| Compound | Functional | Remark | Segregation energy from its most stable site in bulk Mo (negative if bound) [eV] |
|---|---|---|---|
| diffusion of B along a Σ9 (221)[1-10] symmetrical tilt grain boundary in body-centred cubic Mo | RPBE | the same calculation in r2SCAN missed its lab check | -2.60 |